{"formula": "TiRu3O8", "sg": "Immm", "case": "(010) surface", "xc": "DFT-r2SCAN", "work function φ [eV]": 5.96}
{"formula": "InNi2Sc2", "sg": "P4/mbm", "xc": "linear response in r2SCAN", "EPC constant λ": 0.28}
{"formula": "eta2-AlCu", "xc": "DFT-r2SCAN", "median-to-maximum ratio of the plasma frequencies along the three principal axes": 1, "solar absorptivity of a planar surface [%]": 35, "T_vis (daylight, 10 nm thick film) [%]": 19, "−ε1/ε2 at 633 nm": 0.00, "reflectance at 633 nm [%]": 50, "polarised reflectance contrast ΔR at 633 nm [points]": 4}
{"formula": "CdClF", "sg": "P4/nmm", "xc": "r2SCAN+rVV10, averaged at 300 K", "average effective mass of holes [mₑ]": 2.07}
{"formula": "ZrV2O7", "sg": "Pa-3", "xc": "DFT-HSE06", "theoretical smallest direct band-gap energy Eg,dir [eV]": 4.18, "mass per unit volume [g cm⁻³]": 2.88, "signed distance to the hull of all other phases (positive above) [meV atom⁻¹]": -75, "experimental value": "optical gap = 2.05 eV (ceramic, 298 K, UV-vis absorption), density = 3.0223 g/cm³ (cubic, ceramic, 300 K, XRD Rietveld refinement)"}
{"formula": "Ti3MgN4", "sg": "Cmmm", "xc": "linear response in r2SCAN", "EPC constant λ": 0.61}
{"formula": "LiKSe", "sg": "P4/nmm", "xc": "DFT-r2SCAN", "magnetic moment [μB/atom]": 0.00}
{"formula": "β-niobium subnitride", "xc": "DFT-r2SCAN", "r2SCAN square-wire resistivity ρ (w = 8 nm, T = 300 K, any SOC correction included) [μΩ cm]": 38.2, "Drude relaxation time at 300 K [fs]": 9.9, "r2SCAN Ziman electron-phonon resistivity at 77 K, SOC-corrected where applicable [μΩ cm]": 4.22, "intraband plasma energy at the r2SCAN level [eV]": 3.89, "phonon-limited TCR at 300 K (r2SCAN, including any SOC correction) [% per K]": 0.385, "resistivity anisotropy ρ_max/ρ_min (r2SCAN, with any spin-orbit correction)": 1.34}
{"formula": "pyrochlore gadolinium titanate", "xc": "DFT-HSE06", "theoretical bandgap [eV]": 4.42, "experimental value": "band gap = 3.5 eV (cubic pyrochlore)"}
{"formula": "LiSiB", "sg": "F-43m", "xc": "DFT-r2SCAN", "V/N [Å³ per atom]": 10.4}
{"formula": "PdTlF6", "sg": "C2/c", "xc": "r2SCAN+rVV10", "maximum local magnetic moment [μB]": 0.60, "saturation magnetisation μ_0M_s [T]": 0.00}
{"formula": "Al2Te2Se", "sg": "Cc", "xc": "phonons at Γ and the response to a field (r2SCAN+rVV10)", "static permittivity entered in the AMSET transport calculation": 9.0, "effective polar optical phonon energy ħω_po [meV]": 30}
{"formula": "CsSn6Te8", "sg": "Immm", "xc": "r2SCAN+rVV10", "elastic shear modulus [GPa]": 11, "elastic modulus (E) [GPa]": 30}
{"formula": "TlAsO2", "sg": "Cc", "xc": "DFT-HSE06", "theoretical bandgap [eV]": 3.17}
{"formula": "ZrLa3O", "sg": "Pm-3m", "xc": "linear response in r2SCAN", "EPC constant λ": 0.68}
{"formula": "LaScS3", "sg": "Pnma", "xc": "DFT-HSE06", "theoretical smallest direct band-gap energy Eg,dir [eV]": 2.79, "theoretical Eg (with SOC) [eV]": 2.77}
{"formula": "BiO5P", "sg": "P212121", "xc": "Boltzmann equation in r2SCAN", "relative coherence contribution to the lattice thermal conductivity at 300 K (BTE, r2SCAN) [%]": 5.09, "κL anisotropy (max/min) at 300 K from the r²SCAN phonon BTE": 1.77, "smallest principal value of the lattice thermal conductivity tensor at 300 K from the Boltzmann transport equation with r²SCAN [W/m-K]": 2.75, "mean fractional phonon linewidth at T = 300 K from r²SCAN Boltzmann transport calculations [%]": 1.80, "isotropic average of the lattice thermal conductivity at 300 K at the r2SCAN level [W/m-K]": 3.7}
{"formula": "BiLaO4", "sg": "C2/c", "xc": "DFT-r2SCAN", "LTC in the direction of easiest heat flow at 300 K from the phonon Boltzmann equation at the r2SCAN level [W/m-K]": 5.42}
{"formula": "CdPb2TeO6", "sg": "C2/c", "xc": "DFT-r2SCAN", "elastic shear modulus [GPa]": 38, "elastic modulus (E) [GPa]": 102}
{"formula": "(001) Sc5GeS4 surface", "sg": "I4/m", "xc": "DFT-r2SCAN", "work function φ [eV]": 3.06}
{"formula": "diyttrium triselenide", "sg": "Fddd", "xc": "r2SCAN+rVV10", "bulk modulus B0 [GPa]": 46}
{"formula": "γ-indium sesquiselenide", "sg": "P61", "xc": "DFT-r2SCAN", "magnetic moment [μB/atom]": 0.00}
{"formula": "SnAu2Sr2", "sg": "Immm", "xc": "r2SCAN+rVV10", "elastic shear modulus [GPa]": 24, "elastic modulus (E) [GPa]": 64}
{"formula": "ZrNi4P2", "sg": "P42/mnm", "case": "(221) surface, no spin", "xc": "DFT-r2SCAN", "surface energy γ [J/m²]": 1.89}